Simulation summary

At the TM level, trigonal SnPb2SSe2 (space group P-3m1, trigonal) shows an atomic volume of 27.1 Å^3/atom.
At the r2SCAN level, hexagonal hafnium silicate (space group P63mc, hexagonal) shows a lowest zone-centre optic mode frequency (negative when imaginary) of 15.14 cm^-1.
According to WC, rhombohedral Cd5SSe3Te (space group R3m, rhombohedral) (external pressure of 4 GPa) (remark: doubtful: the gap is so narrow that the bands may be crossed or inverted) has a theoretical smallest valence-to-conduction band gap at the same k-point of 0.098 eV.
According to HSE06, VPt (space group P4/mmm) (-2% uniaxial strain along [001]) has a lowest zone-centre optic mode frequency (negative when imaginary) of 184.0 cm^-1.
According to r2SCAN, tetragonal FeIn3 (space group P42/mnm, tetragonal) (remark: doubtful: a missing or small moment may come from starting with too little spin, or none) has a theoretical E_gap of 0.37 eV.
At the r2SCAN level, rhombohedral InAlPSb (space group R3m, rhombohedral) shows a lowest zone-centre optic mode frequency (negative when imaginary) of 36.42 cm^-1.
According to PBEsol, AlB2N2P (space group I-4m2) (remark: doubtful) has a static dielectric constant of 11.4.
At the HSE06 level, YAsO3 (space group R3m) shows an E_form of -2.55 eV per atom.
At the r2SCAN level, NaLi2BiI6 (space group R3) (+1.5% biaxial strain in the (0001) plane) shows an atomic volume of 36.8 Å^3/atom.
At the GFN1-xTB (tight binding) level, orthorhombic B4P3N (space group Imm2, orthorhombic) ((010) in-plane biaxial strain of +2%) shows a ΔE vs. the undeformed cell of 21.48 meV atom⁻¹ and a direction-averaged in-plane stress σip (positive for tension) of 11.64 GPa.
At the DD-r²SCANH level, tetragonal ordered In0.8Al0.2As (space group I-4, tetragonal) (lattice fixed to that of In4AlP5) shows a theoretical smallest valence-to-conduction band gap at the same k-point of 1.641 eV.
At the r2SCAN level, orthorhombic ordered Sr0.5Ca0.5Br2 (space group Cmmm, orthorhombic) shows an E_form of -2.46 eV per atom.
According to SevenNet-0 (machine-learned potential), orthorhombic NaGaSeTe (space group I212121, orthorhombic) has an E_form of -0.73 eV per atom.
According to r2SCAN, tetragonal MgGa2SiN4 (space group I-42m, tetragonal) ((001) in-plane biaxial strain of -1.5%) has a unit-cell edge length a of 4.472 angstrom, a lattice parameter c of 8.671 angstrom, a mass density of 4.747 g/cm³, an avg. NN distance rNN of 1.836 angstrom, a shortest bond length from Si to its first coordination sphere of 1.749 angstrom and a d_max from Si to its first coordination shell of 1.749 angstrom.
According to r2SCAN, rock-salt magnesium oxide (shear strain of +4.5% between the [001] and [110] directions) has a lowest zone-centre optic mode frequency (negative when imaginary) of 396.0 cm^-1.
At the rVV10 level, rhombohedral GeBi2Se4 (space group R-3m, rhombohedral) (external pressure of 1.5 GPa) shows a lowest zone-centre optic mode frequency (negative when imaginary) of 34.06 cm^-1.
According to rVV10, LiScNiSn (space group F-43m) has a lowest zone-centre optic mode frequency (negative when imaginary) of 161.4 cm^-1.
At the HSE06 level, Ba3NbSn2O9 (space group P-3m1) shows a theoretical E_gap of 0.00 eV.
At the SevenNet-0 (machine-learned potential) level, trigonal Co2Zn2Ge (space group P-3m1, trigonal) shows an atomic volume of 13.8 Å^3/atom.
According to PET-OMat-S (machine-learned potential), orthorhombic BaSrHgSb2 (space group Cmc21, orthorhombic) has an isotropic shear modulus μ (Hill approximation) of 13.88 GPa, a VRH Young's modulus of 35.37 GPa, a Poisson's ratio (Voigt–Reuss–Hill average) of 0.275, an aggregate compressional wave velocity VP of 2.699 km s⁻¹, a polycrystalline transverse sound velocity of 1.504 km s⁻¹ and an elastic-constant Debye temperature TD of 150.7 K.
According to PET-MAD-S 1.6 (machine-learned potential), tetragonal Cs2SeF2Br4 (space group I4/mmm, tetragonal) has a Γ-point frequency of the computational cell's topmost phonon branch of 435.9 cm^-1.
According to MS-B86bl, RuCoNiAl3 (space group P4mm) (+2% biaxial strain in the (001) plane) has a near-Fermi-level density of states (DOS, window half-width ≈ 0.2 eV) of 0.359 states/eV per atom, a ΔE vs. the undeformed cell of 10.03 meV atom⁻¹ and a direction-averaged in-plane stress σip (positive for tension) of 6.505 GPa.
At the PBEsol level, tetragonal Ca2LaY (space group P4mm, tetragonal) shows a stiffness matrix element C13 of 20.16 GPa, a stiffness matrix element C33 of 34.58 GPa, a stiffness matrix element C44 of 18.62 GPa, an orientationally averaged unscreened plasma frequency of 2.328 eV, an intraband plasma energy for polarisation parallel to the basal plane of 2.271 eV and an ωp ∥ c of 2.436 eV.
According to r²SCAN+rVV10+SOC, ZrPtS3Te (space group P3m1) (-1% biaxial strain in the (0001) plane) has a theoretical smallest valence-to-conduction band gap at the same k-point of 0.784 eV.